DFT results

DFT-PBEsol predicts that Cd substituting for Mo in beta-MoB2 (R-3m) (1 in 8) has a mean density of states in a window of roughly ±0.4 eV centred on EF of 0.253 states/eV per atom.
PET-OMat-S (machine-learned potential) predicts that orthorhombic Co2Mg3Y2 (Cmmm) has a lowest zone-center optical phonon frequency (negative if imaginary) of 93.89 1/cm.
CHGNet 0.3.0 (machine-learned potential) gives the (11-20) surface plane of rhombohedral AsSSc2 (R-3m) (thickness t = 5.6 Å) a surface formation energy of 0.63 J m-2.
DFT-HSE06 gives the (010) surface of MgZn2Se2Te (Cm) (4.2 Å film) a calculated lowest direct bandgap of 3.568 eV.
optB88-vdW predicts that oxygen-site sulfur (S(O)) (next to 1 Fe) in orthorhombic FeK2NaO3 (Cmme) (site fraction 1/12) has a net magnetic moment of the simulation cell (spin only) of 0.000 μ_B and a highest spin magnetic moment among all atomic sites of 3.668 μ_B.
r2SCAN+rVV10 gives a neutral vacancy on the tellurium sublattice (V(Te)) (site 2 of 4) in trigonal HfS2SnTe2 (P3m1) (36 atoms per supercell, pure elements as reference) (remark: doubtful: it includes the strain energy of another functional's geometry) an energy of formation of 3.17 eV.
HSE06+D3(BJ) gives tin-site bismuth (Bi(Sn)) in trigonal NbS10Sn2V2 (P-3m1) (site fraction 1/6) a highest spin magnetic moment among all atomic sites of 1.249 μ_B.
DFT-PBEsol predicts that a neutral vacancy on the platinum sublattice (V(Pt)) in orthorhombic PtSiY (Pnma) (24-atom host supercell) has a mean density of states in a window of roughly ±0.4 eV centred on EF of 0.451 states/eV per atom.
DFT-HSE06 gives the (0001) surface plane of trigonal Ir2Pt (P-3m1) (thickness t = 6.7 Å) (remark: doubtful: it includes the strain energy of another functional's geometry) a surface formation energy of 3.08 J m-2.
MACE-MPA-0 (machine-learned potential) predicts that the (10-10) surface plane of rhombohedral Cu5Mg (R32) (thickness t = 7.8 Å) has a surface formation energy of 1.25 J m-2.
MVS predicts that Pd substituting for Zn (site 3 of 3) in 6H-ZnS (P63mc) (1 in 18) has a net magnetic moment of the simulation cell (spin only) of 2 μ_B and a highest spin magnetic moment among all atomic sites of 1.044 μ_B.
DFT (LDA) predicts that indium-site silver (Ag(In)) in wurtzite InN (P63mc) (site fraction 1/18) (remark: doubtful: it includes the strain energy of another functional's geometry) has a substitution energy E_sub of 4.35 eV.
DFT-HSE06 gives a neutral vacancy on the sulfur sublattice (V(S)) (site 5 of 5) in rhombohedral ordered Mg0.4Cd0.6S (R3m) (30-atom host supercell) a calculated largest energy gap near the Fermi level of 2.200 eV and a calculated gap between the highest occupied and lowest unoccupied levels of 2.200 eV.
DFT-HSE06 predicts that a neutral vacancy on the iron sublattice (V(Fe)) in monoclinic Fe4Ni8Y (C2/m) (26 atoms per supercell, pure elements as reference) (remark: doubtful: it includes the strain energy of another functional's geometry) has an energy of formation of 1.26 eV.
DFT-HSE06 predicts that the (11-20) surface plane of trigonal HfP2Pd2 (P-3m1) (thickness t = 7.8 Å) has a calculated VBM–CBM gap of 0.00 eV.
PET-OMAD-S (machine-learned potential) gives Sr2YAgSe4 (P2/m) a shear modulus (VRH average) of 23.18 GPa, a VRH-averaged elastic modulus E of 60.73 GPa, a maximum phonon frequency at Γ (simulation cell) of 193.2 1/cm, a Poisson's ratio from the Hill-averaged bulk and shear moduli of 0.310, an aggregate compressional wave velocity VP of 3.933 km/s and a transverse sound velocity vt of the polycrystalline aggregate of 2.063 km/s.
optB88-vdW gives a neutral Zr-on-Hf antisite in HfZrSSe3 (P-3m1) (48-atom cell, from the pure elements) (remark: doubtful: it includes the strain energy of another functional's geometry) an energy of formation of 0.13 eV.
DFT-r2SCAN gives the (110) surface of In3NP2 (Cmc21) (11.5 Å film) a mean nearest-neighbour (NN) spacing of 2.263 Å, a film thickness t from the outermost nuclear positions of 10.77 Å and a smallest interatomic separation of 2.044 Å.
SOGGA predicts that the (10-10) surface of HfMoAs (P-62m) (18.3 Å film) has a work function Φ of 4.00 eV.
DFT-HSE06 gives Co4P4Te3Se (Pc) a cell volume per atom of 16.2 Å³ per atom.
DFT-r2SCAN gives the (101) surface plane of tetragonal AuIn4Pd (P4/mmm) (thickness t = 7.4 Å) a mean density of states in a window of roughly ±0.2 eV centred on EF of 0.382 states/eV per atom.
r2SCAN+rVV10 predicts that Ti substituting for Mg in MgAl2O4 (Cmcm) (1 in 6) has a calculated largest energy gap near the Fermi level of 4.404 eV and a calculated gap between the highest occupied and lowest unoccupied levels of 1.164 eV.
SOGGA gives the (010) surface plane of monoclinic C2N2Ti5V3 (Cm) (thickness t = 10.2 Å) (remark: doubtful) a work function Φ of 3.57 eV.
DFT-r2SCAN gives vanadium-site tungsten (W(V)) (5-fold site) in monoclinic C4Ti2V3 (C2/m) (site fraction 1/9) a mean density of states in a window of roughly ±0.4 eV centred on EF of 0.407 states/eV per atom.